According to DFT (r2SCAN), a Ga atom (bonded to 4 O at 1.78 to 1.90 Å) in amorphous GaZnO_x (Ga/Zn = 1/1) (sample 1, generated by quenching, no defect introduced) (remark: such values missed their lab check; a learned potential made the glass) has a ⁷¹Ga quadrupolar coupling constant C_Q of -22.6 MHz and an asymmetry parameter of the nuclear quadrupole interaction of 0.43.
According to hybrid DFT (HSE06), an As vacancy adjacent to a H interstitial defect in GaAs (charge-state-specific ground-state geometry) has a relaxation volume of the defect with charge +2, electron chemical potential at the VBM of 13.0 Å^3, a charge-state +2 relaxation volume, Fermi level pinned to the conduction band edge of 50.8 Å^3, a dE_f/dε_∥ ((001) biaxial strain, tension positive, charge state +2, E$_{F}$ = E$_{VBM}$) of -67 meV/%, a strain derivative of the defect formation energy for uniaxial stress along [110] (tensile strain positive), charge state +2, E$_{F}$ at the VBM, minimum over defect orientations of -38 meV/% and a maximum strain derivative of the defect formation energy over orientations, uniaxial tension along [110], charge state +2, Fermi level at the VBM of -28 meV/%.
According to rev-vdW-DF2, SiCH3 adsorbed on δ-Ni2Si(100) (b < a < c setting) with Ni termination has a net adsorbate charge (Bader partitioning of the electron density) of 0.39 e, a Δφ on adsorption at 1.05 nm² per adsorbate of -0.29 eV and a highest harmonic vibrational frequency of the adsorbate of 3040 cm⁻¹.
At the DFT (r2SCAN) level, yttrium on a rhenium site at an I2-type (0001) stacking fault in Re in P6$_{3}$/mmc (remark: not checked against measurements) shows a ΔE$_{seg}$ (site adjacent to the fault plane, nearest position, negative = segregation favored) of -0.945 eV.
At the RPBE//rev-vdW-DF2 level, BHOH* dissociation into BH* and OH* on W(110) shows an energy barrier for the surface reaction from the adsorbed initial state of 1.19 eV.
At the r2SCAN ΔSCF on r2SCAN+rVV10 geometries level, a C atom (bonded to 3 H and Si; one of 3 alike) of intact adsorbed SiMe3(OMe) on NiAl(110) (clean surface) (1.08 nm⁻² coverage) (remark: not checked against measurements; the hole is probably overscreened in this small cell) shows a core-level C 1s binding-energy shift (relative to C bonded to 3 H and Si in gaseous SiMe3(OMe), after adding the adsorbate-free surface's work function) of -0.29 eV and a final-state (screening) part of the C 1s shift (relative to C bonded to 3 H and Si in gaseous SiMe3(OMe), after adding the adsorbate-free surface's work function) of -1.58 eV.
At the r2SCAN-D4//ωB97X-D3(BJ) level, the gas-phase EI fragmentation WHF$_{5}$ + e⁻ → [WHF$_{4}$]⁺ + F + 2e⁻ (remark: not checked against measurements) shows a thermodynamic threshold energy at 0 K of 13.36 eV.
According to ωB97M-V//ωB97X-D3(BJ), gaseous NiHCl has a spin multiplicity M of the ground electronic state of 3.
According to LAK ΔSCF on r2SCAN geometries, an O atom (neighbours Zn at 2.04 Å (which has 4 O), In at 2.11 Å (5 O), In at 2.15 Å (6 O), In at 2.20 Å (5 O)) in amorphous InGaZnO4 of low density (4.75 g/cm³) (defect-free, quenched sample 5) (remark: not checked against measurements; a learned potential made the glass) has an O 1s XPS binding energy shift vs. the mean over O atoms in the defect-free film of -0.30 eV.
According to r2SCAN+rVV10, lanthanum-doped wurtzite AlN (16.7% of cation sites) with dopants only in alternate basal planes (no applied stress or strain, modeled with an Al$_{40}$La$_{8}$N$_{48}$ cell) (remark: not checked against measurements) has a unit-cell edge length a of 3.242 Å and a c-axis length of 5.227 Å.
At the LC-ωPBE-D3(BJ)/SMD//B3LYP-D4 level, the Si(SiH$_{3}$)$_{3}$-H + H$_{2}$O$_{2}$ reaction (aqueous Si-H oxidation, cluster model of Si) (3 extra explicit H2O, [etchant] = 1 M, multistep oxidation pathway) (remark: this method missed its lab check) shows a reactant-complex free energy at 25 °C, referenced to the free reactants of 30.7 kJ/mol, a Gibbs free energy of the first transition state (Si-O bond formation and 2 H transfers) relative to the separated reactants at 25 °C of 119.0 kJ/mol, a Gibbs free energy of the intermediate (adduct) relative to the separated reactants at 25 °C of 116.9 kJ/mol, a ΔG(isolated reactants → TS2) at 25 °C (H-O forms while Si-H and O-O break in TS2) of 173.3 kJ/mol and a ΔG$_{PC}$ relative to isolated reactants (T = 25 °C) of -379.5 kJ/mol.
According to PBEsol on HSE06 geometries, a C interstitial defect in α-Al$_{2}$O$_{3}$ in R$\bar{3}$c (charge +3, spin 1/2, about C1 symmetry, nucleus: C with 3 O at 1.36 to 1.38 Å and 1 Al at 2.24 Å, part of the defect and with the most spin) (remark: a lower, rearranged state exists) has an A$_{iso}$(¹³C) of 543 MHz, a ¹³C anisotropic hyperfine parameter b (A∥ = a + 2b) of 66.5 MHz and a net spin within the atom's Voronoi cell of 0.602 electrons.